DFT results

Calculations on the reaction O-[C3H9Si]* + Y(MeCp)3 → O-Y(MeCp)2* + [C3H9Si]MeCp (Y(MeCp)3 = tris(methylcyclopentadienyl)yttrium) at a full inhibitor layer of (dimethylamino)trimethylsilane (bound by SiMe3(NMe2) + H* → SiC3H9* + C2H7N; 2.5 per nm²) on a-HfO$_{2}$ (6.7 OH/nm²) (1.19 nm² supercell) with HSE06-D3(BJ)//r²SCAN+rVV10 (remark: not checked against measurements; from a constrained structure, not a true saddle; one patch of a glass that a learned potential made) yield a transition-state energy (relative to the separated reactants) of 3.06 eV and an activation barrier (from the adsorbed state) of 4.07 eV.

With r²SCAN+rVV10, we obtain for the reaction O-[C3H9Si]* + GaCl3 → O-GaCl2* + [C3H9Si]Cl at a full inhibitor layer of (dimethylamino)trimethylsilane (bound by SiMe3(NMe2) + H* → SiC3H9* + C2H7N; 2.8 per nm²) on a-SiO$_{2}$ (4.1 OH/nm²) (1.45 nm² supercell) (remark: one patch of a glass that a learned potential made; the slab has a lower form) a reacting Si-Cl distance at the transition state of 2.61 Å, a reacting Ga-O distance at the transition state of 1.89 Å, a reacting Si-O distance at the transition state of 2.37 Å and a reacting Ga-Cl distance at the transition state of 2.21 Å.

With optB88-vdW//r²SCAN+rVV10, we obtain for the reaction O-H* + Ru(EtCp)2 → O-Ru(EtCp)* + EtCpH (Ru(EtCp)2 = bis(ethylcyclopentadienyl)ruthenium) at a full inhibitor layer of 3-hexyne (bound by hexyne + H* → C6H11*; 3.1 per nm²) on O-terminated TiN(111) with 1 ML O on the sites of the next N layer and H on 1/3 of the O atoms (1.62 nm² supercell) (remark: not checked against measurements; from a constrained structure, not a true saddle) a transition-state energy (relative to the separated reactants) of 4.37 eV, an activation barrier (from the adsorbed state) of 5.19 eV and a shift of the transition-state energy by the inhibitor (inhibited less uninhibited surface, each at its best site) of 3.81 eV.

Calculations on tris(tert-butoxy)(hydroxy)silane adsorbed on a full inhibitor layer of butanethiol (bound by BuSH → C4H9S* + ½ H2; 6.1 per nm²), less one molecule per cell, on bare W(110) (1.48 nm² cell) with optB88-vdW//r²SCAN+rVV10 (remark: not checked against measurements; the reference layer relaxed to a lower form) yield a molecular adsorption energy (negative if bound) of -1.01 eV.

With transition-state theory on optB88-vdW//r²SCAN+rVV10, we obtain for the reaction SiC2H5Cl2* → SiCH3Cl* + CH2* + Cl* at a full inhibitor layer of dichlorodimethylsilane (bound by SiMe2Cl2 → SiC2H5Cl2* + ½ H2; 2.5 per nm²) on Ru(0001) (clean surface) (1.57 nm² supercell) (remark: r2SCAN+rVV10 missed its lab check on layers' densities and losses; faster ways of decomposing weren't searched; for a layer that isn't crowded; no saddle was found; other bonds change too; some of the layer's molecules broke further as it was packed; the product can fall back, so it assumes a further step that takes 1 s; the products may lie far above their lowest places; with estimated vibrations) a log10 of the net rate per site in s⁻¹, ignoring competing reactions (150 °C) of 12.7, a log10 of the net rate per site in s⁻¹, ignoring competing reactions (250 °C) of 10.5, a log10 of the net rate per site in s⁻¹, ignoring competing reactions (350 °C) of 8.8 and a log10 of the net rate per site in s⁻¹, ignoring competing reactions (450 °C) of 7.6.